{"formula": "Pd2GaSi", "sg": "P4/mmm", "xc": "SCAN+rVV10", "remark": "doubtful: it includes the strain energy of another functional's geometry", "enthalpy of formation [eV atom⁻¹]": -0.45}
{"formula": "SrAuBi", "sg": "P-6m2", "xc": "r2SCAN", "enthalpy of formation [eV atom⁻¹]": -0.80}
{"formula": "Zr2PdNi3In2", "sg": "P-4m2", "xc": "HSE06", "remark": "doubtful: it includes the strain energy of another functional's geometry", "enthalpy of formation [eV atom⁻¹]": -0.56}
{"formula": "tetragonal Ga3ZnLa", "sg": "I-4m2, No. 119", "xc": "BEEF-vdW", "enthalpy of formation [eV atom⁻¹]": -0.50}
{"formula": "ZrTa3Ge4Te4", "sg": "I4mm", "xc": "rVV10", "enthalpy of formation [eV atom⁻¹]": -0.26}
{"formula": "Sr2AuP", "sg": "Fm-3m", "xc": "PBEsol", "enthalpy of formation [eV atom⁻¹]": -0.89}
{"formula": "RbKCl2F2", "sg": "Cmcm", "xc": "r2SCAN+rVV10", "enthalpy of formation [eV atom⁻¹]": -2.06}
{"formula": "orthorhombic AlSc2LaN4", "sg": "Pmmm, No. 47", "xc": "HSE06", "enthalpy of formation [eV atom⁻¹]": -1.43}